- K2PdH2 (I4/mmm, no. 139): PBEsol Debye temperature (elastic) 229.9 K
- CoPtAl5 (Cm, no. 8): PBEsol Debye temperature (elastic) 399.7 K
- CaCu2Sn2 (C2/m, no. 12): HSE06 Debye temperature (elastic) 266.3 K
- V4Fe5CoAl2 (I4/mmm): MACE-MPA-0 (machine-learned potential) Debye temperature (elastic) 480.0 K
- Ta2Mo3Ni (R-3m, no. 166): PBEsol Debye temperature (elastic) 332.2 K
- ordered ZnSe0.75Te0.25 (P3m1, no. 156): PBEsol Debye temperature (elastic) 255.2 K
- BaMgBiH (P4/nmm, no. 129): PBEsol Debye temperature (elastic) 220.2 K
- Ga2S2Se (Imm2, no. 44): PBEsol Debye temperature (elastic) 271.7 K
- TaPtZn2 (P4mm, no. 99): PBEsol Debye temperature (elastic) 314.4 K
- LuInSb2O8 (Cm, no. 8): PBEsol Debye temperature (elastic) 333.8 K
- Al6PAs5 (C222, no. 21): GFN1-xTB (tight binding) Debye temperature (elastic) 339.3 K
- IrPdSi2 (Pmc21, no. 26): PBEsol Debye temperature (elastic) 404.4 K
- CdIn2Se2Te2 (C2, no. 5): PET-MAD-S 1.6 (machine-learned potential) Debye temperature (elastic) 166.7 K
- ZrRuNiMg (F-43m): PBEsol Debye temperature (elastic) 386.6 K
- SrPbAlTaO6 (F-43m, no. 216): PBEsol Debye temperature (elastic) 515.5 K
- Ti3RuCN3 (Pmm2, no. 25): PBEsol Debye temperature (elastic) 647.1 K
- AlB2P2As (Imm2): PBEsol Debye temperature (elastic) 641.5 K
- BaCa2O3 (Immm, no. 71): LDA Debye temperature (elastic) 459.2 K
- Hf2CN4 (P-3m1, no. 164): LDA Debye temperature (elastic) 279.4 K
- PbLa2TiO6 (R-3, no. 148): PBEsol Debye temperature (elastic) 330.4 K
- Ru2CuAl3 (Cmmm, no. 65): HSE06 Debye temperature (elastic) 563.4 K
- KInH2F4 (I422, no. 97): vdW-DF2 Debye temperature (elastic) 252.4 K
- Sr2AuAs (R-3m, no. 166): PBEsol Debye temperature (elastic) 171.9 K, reciprocal of the direction-averaged inverse hole effective mass 0.384 m0
- KHBr2 (R-3m, no. 166): HSE06 Debye temperature (elastic) 89.04 K